DFT results

[r2SCAN+rVV10 with HSE06 band edges] Ag(001) in contact with rock salt-type BaO(001): electron barrier = 1.89 eV
[r2SCAN+rVV10] MgF2(100) (P42/mnm)/ScN(100) (Fm-3m): work of separation = 0.69 J/m², shortest distance across = 2.16 Å, interface dipole = 1.07 eV
[r2SCAN+rVV10] NbN(10-11) (P-6m2)/Ir2Si(001) (Pnma): work of separation = 4.49 J/m², shortest distance across = 2.34 Å, contact potential = -0.87 eV
[r2SCAN with hybrid band edges] interface between amorphous Mg0.6Al0.4O1.2 and Si (remark: a learned potential made the glass; this method failed its lab check): electron barrier = 1.496 eV, hole barrier = 3.786 eV
[r2SCAN with HSE06 band edges] YPb3/Ge(110) metal-semiconductor junction (remark: this method failed its lab check): electron barrier = 0.58 eV, hole barrier = 0.07 eV
[r2SCAN+rVV10] Pt(100) (Fm-3m)/NdSF(001) (P4/nmm) (remark: this method failed a lab check: work of separation): work of separation = 2.28 J/m²
[HSE06 + spin-orbit coupling] HgxCd1−xS (x = 0.3125)/Cd0.25Mg0.75S0.4375Se0.5625 heterostructure on InP(001): electron barrier from the first layer into the second = 1.245 eV, hole barrier from the first layer into the second = 0.387 eV, calculated first layer's gap = 1.474 eV, calculated second layer's gap = 3.106 eV
[r2SCAN] interfacial Sb occupying an Ge-or-Si site in the CoSi2(001)/Si0.5Ge0.5(001) contact, sheet concentration of 1.62×10¹⁴ atoms/cm² (remark: a nearly equal site gives another shift; the contact is strongly strained; an idealized interface; this method failed its lab check): energy relative to the main interface site (in place of Si, in the interior of Si0.5Ge0.5) = 0.60 eV, energy relative to the main interface site (in place of Ge, in the interior of Si0.5Ge0.5) = 0.56 eV, energy relative to the main interface site (in place of Si, in the seventh atomic layer of Si0.5Ge0.5) = 0.51 eV, energy relative to the main interface site (in place of Si, in the third atomic layer of Si0.5Ge0.5) = 0.23 eV, energy relative to the main interface site (in place of Ge, in the second atomic layer of Si0.5Ge0.5) = 0.21 eV, energy relative to the main interface site (in place of Si, in the first atomic layer of Si0.5Ge0.5) = 0.03 eV